First-principles data

We ran transition-state theory on r2SCAN+rVV10 on butanethiol adsorbed on bare Ru(10-10) (0.92 nm² cell) (remark: r2SCAN+rVV10's magnetism here may be an artefact) and found that its Arrhenius activation energy for molecular desorption (250 °C) is 2.25 eV, its log10 of the pre-exponential for desorption of the adsorbed molecule without reaction, in s⁻¹, at 250 °C is 18.4, its decadic logarithm of the molecular desorption rate constant in s⁻¹ at 150 °C is -8.5, its decadic logarithm of the molecular desorption rate constant in s⁻¹ at 250 °C is -3.3, its decadic logarithm of the molecular desorption rate constant in s⁻¹ at 350 °C is 0.1 and its decadic logarithm of the molecular desorption rate constant in s⁻¹ at 450 °C is 2.6.
When the Si–Ta pair (neutral atoms, isolated) (lowest electronic state found, classical scattering by the repulsive part of the potential, by centre-of-mass energy) is calculated with scalar-relativistic Hartree-Fock (remark: not checked against measurements), the transport cross section at 100 eV is 4.00 Å², the transport cross section at 300 eV is 2.43 Å², the transport cross section at 1000 eV is 1.24 Å² and the transport cross section at 3000 eV is 0.631 Å².